First-principles data

Sc_Al near the a-Al₂O₃/a-InGa₃Zn₂O₈ interface (within a-InGa₃Zn₂O₈, 0.1 Å beyond interface 1, first shell of 5 O) was studied in DFT (r2SCAN) (remark: one site in one model; shallow levels aren't counted), where its stable charge q between the valence and conduction band edges of a-InGa₃Zn₂O₈ equals 0.00 e.